Computed values

[detailed balance with unit sticking on r2SCAN+rVV10//rev-vdW-DF2] CH3 adsorbed on Si-terminated tetragonal MoSi2(112) (remark: the same calculation in rev-vdW-DF2 missed its lab check on binding energies): log10 of the thermal desorption rate constant k_des in s⁻¹ at 200 °C = -12.3, log10 of the thermal desorption rate constant k_des in s⁻¹ at 300 °C = -7.3, log10 of the thermal desorption rate constant k_des in s⁻¹ at 400 °C = -3.9
[r2SCAN+rVV10] Si(111), with one H on each top Si atom, etch step (*Si)3SiH + I(g) → (*Si)3Si• + HI(g) (I• taking H), 1.15 nm² cell (remark: this method missed its lab check on barriers; semilocal DFT tends to lower or remove radicals' barriers; the product is barely a minimum; the saddle may be that of another motion): reverse barrier from the adsorbed products = 0.02 eV
[RPBE ΔSCF on r2SCAN+rVV10 geometries] clean RuAl(110), surface Ru atom (bonded to 6 Al and 4 Ru, and to 2 C of the adsorbate; 0.2 Å above the adsorbate-free surface's top heavy atom) beside intact adsorbed C2H4, at a coverage of 1.00/nm² (remark: its lab check passed, but had no case like this; its calibration, in a metal, may not carry over): E_B(Ru 3d5/2) (E_F = 0, calibrated to one experimental line) = 279.05 eV
[r2SCAN+rVV10 on rescaled rev-vdW-DF2 geometries] single F-for-Al substitution in the surface plane of RhAl(110) with mixed Al/Rh termination, F shifts off the site during geometry optimization (remark: the same calculation in rev-vdW-DF2 missed its lab check on pure metals; metastable, as the impurity lies over 1 eV lower away from the site): E_f(F_Al) vs. HF(g) − 0.5 H₂(g) and solid Al = 2.89 eV, energy of the impurity at this site relative to the same kind of site 4.3 Å deep (negative means more stable here) = -2.40 eV
[r2SCAN + T-matrix and Boltzmann transport] wurtzite BeO (space group P63mc), N on O's site, charge -1, no free-carrier scattering, 1e20 defects/cm³, averaged over directions (remark: this method missed its lab check on dopants that give free carriers; the defect's scattering is probably a little low; the change in the bonds probably reaches beyond the atoms calculated): κ_L at 200 K = 548 W m⁻¹ K⁻¹, κ_L at 400 K = 206 W m⁻¹ K⁻¹, κ_L at 600 K = 125 W m⁻¹ K⁻¹
[DFT-LDA] Pca2_1 ZrO₂:(Al,Ge) with 6.25% Al and 3.12% Ge on the cation sublattice and 1.56% charge-compensating V_O on the O sublattice, zero pressure, single Zr₂₉Al₂GeO₆₃ SQS realization, uniform (no nucleation or domain walls) switching via Pbcm with through-plane O displacement past the cations (remark: not checked against measurements; the polar phase is strongly distorted): polarisation switching barrier = 141.6 meV per formula unit, energy difference between the reversed and initial states at fixed dopant positions = 18.7 meV per formula unit, P_s = ΔP/2 along the c axis = 79.2 μC cm⁻²
[transition-state theory with Eckart tunneling on ωB97M-V//ωB97X-D3(BJ)] MoF₆ + Si₂H₆ → Mo(SiH₃)F₅ + SiH₃F (silylation, gas phase) (remark: not checked against measurements): log₁₀ of the second-order rate constant (cm³ molecule⁻¹ s⁻¹) in the infinite-pressure limit at 100 °C = -37.8, log₁₀ of the second-order rate constant (cm³ molecule⁻¹ s⁻¹) in the infinite-pressure limit at 200 °C = -32.9, log₁₀ of the second-order rate constant (cm³ molecule⁻¹ s⁻¹) in the infinite-pressure limit at 300 °C = -29.6, log₁₀ of the second-order rate constant (cm³ molecule⁻¹ s⁻¹) in the infinite-pressure limit at 400 °C = -27.3
[ωB97M-V//ωB97X-D3(BJ)] gas-phase dissociative ionization e⁻ + ZnMe(OSiMe3) → Zn(OSiMe3)⁺ (rearranged) + CH3 + 2 e⁻ (remark: not checked against measurements): E_th (thermochemical, 0 K) = 9.31 eV